Simulation summary

zinc-blende Si₀.₅Ge₀.₅, substitutional Re on the Si site, ordered-alloy cell, N↑ − N↓ equivalent to 2 μB with defect charge +1 and 1 μB with defect charge 0 | HSE06 | transition level above valence band (+1/0): 0.04 eV | transition level below conduction band (+1/0): 1.06 eV
Si-I, substitutional Se impurity adjacent to an O interstitial defect, N↑ − N↓ equivalent to 1 μB at q = +1 and 0 μB at q = 0 | DD-r²SCAN | transition level above valence band (+1/0): 0.92 eV | transition level below conduction band (+1/0): 0.23 eV
hexagonal La₂O₃, H interstitial defect, N↑ − N↓ equivalent to 0 μB at q = +1 and 1 μB at q = 0 | r²SCAN (remark: one charge is never the lowest (negative U); this method missed its lab check) | transition level above valence band (+1/0): 4.03 eV | transition level below conduction band (+1/0): 0.19 eV
wurtzite GaN [No. 186], substitutional B on the N site | G0W0 from r²SCAN + r²SCAN relaxation energies (remark: the host's gap may be too narrow; not converged with the cell's size; not checked against measurements) | transition level above valence band (-1/-2): 2.56 eV
wurtzite AlN, substitutional As on the N site | DD-RSH-CAM | transition level above valence band (+3/+1): 1.12 eV | transition level below conduction band (+3/+1): 5.28 eV | transition level above valence band (+1/0): 1.79 eV | transition level below conduction band (+1/0): 4.61 eV
bixbyite Dy₂O₃, substitutional Si on the O site | G0W0 from r²SCAN + r²SCAN relaxation energies (remark: the host's gap may be too narrow; not converged with the cell's size; not checked against measurements; 4f levels left out) | transition level above valence band (0/-2): 5.04 eV
tetragonal perovskite PbTiO₃, substitutional F on the O site, lattice site of multiplicity 1 and Wyckoff letter b, bonded to 1 Ti, bond lengths averaging 1.76 Å | HSE06 (remark: the host's gap is unsure; this method missed its lab check) | transition level above valence band (+1/0): 2.34 eV | transition level below conduction band (+1/0): 0.80 eV
excess Cu atom in non-crystalline Si₃N₄, averaged over the lowest-energy site in each cell | DD-PBE0 on r²SCAN geometries (remark: not checked against measurements; a learned potential made the glass; the guest binds to a flaw of the glass in some cells; a charge between them is left out, as it didn't stay on the guest) | transition level above valence band (+1/-1): 2.90 eV
ordered Hf₀.₅Zr₀.₅O₂ [No. 7], substitutional F on the O site adjacent to a H interstitial defect, ordered phase of the alloy, minimum-energy defect configuration at each q | HSE06 (remark: the pair may not be bound; not checked against measurements) | transition level above valence band (+2/0): 3.82 eV | pressure coefficient of the transition level's height above the valence band (+2/0): -2 meV/GPa | pressure coefficient of the transition level's depth below the conduction band (+2/0): 12 meV/GPa
tetragonal ZrO₂, substitutional Ag on the Zr site | G0W0 from r²SCAN + r²SCAN relaxation energies (remark: less sure for a partly filled d or f shell; the host's gap may be too narrow; not converged with the cell's size; not checked against measurements) | transition level above valence band (-1/-2): 1.85 eV | transition level above valence band (-2/-3): 2.45 eV
W-substitutional Bi in freestanding ML 2H-WSe₂ | r²SCAN+rVV10 (remark: such values missed their lab check) | transition level above valence band (-1/-2): 1.95 eV | transition level below conduction band (-1/-2): -0.25 eV | transition level relative to the vacuum level (-1/-2): -3.40 eV
N₂-for-Se substitution in a suspended 2H-MoSe₂ monolayer | r²SCAN+rVV10 + SOC (remark: the same atoms are lower as another defect; such values missed their lab check) | transition level above valence band (+1/0): 0.08 eV | transition level below conduction band (+1/0): 1.38 eV | transition level relative to the vacuum level (+1/0): -5.40 eV | transition level above valence band (0/-1): 1.55 eV | transition level below conduction band (0/-1): -0.09 eV | transition level relative to the vacuum level (0/-1): -3.93 eV
cubic Y₂O₃, substitutional Ga on the Y site, Wyckoff 8a site, 6-fold coordinated by O, mean neighbour distance 2.28 Å | G0W0 from r²SCAN + r²SCAN relaxation energies (remark: the host's gap may be too narrow; the carriers probably lie mostly on the host's atoms; not converged with the cell's size; not checked against measurements) | transition level above valence band (0/-2): 5.05 eV
Mo-substitutional Al in freestanding ML 2H-MoS₂ | r²SCAN+rVV10 + SOC (remark: such values missed their lab check) | transition level above valence band (-1/-2): 1.91 eV | transition level below conduction band (-1/-2): -0.18 eV | transition level relative to the vacuum level (-1/-2): -4.21 eV
3C-SiC [F-43m], Ir on Si's site, in its lowest form at each charge | HSE06 (remark: not checked against measurements) | transition level above valence band (+1/0): 1.86 eV | pressure coefficient of the transition level's height above the valence band (+1/0): 3 meV/GPa | pressure coefficient of the transition level's depth below the conduction band (+1/0): -6 meV/GPa
AlSb [No. 216], Co interstitial defect | DD-RSH-CAM (remark: a lower state may be missing; spin-orbit coupling matters here, and is left out; less sure for a partly filled d or f shell; this method missed its lab check) | transition level above valence band (+1/0): 1.36 eV | transition level below conduction band (+1/0): 0.43 eV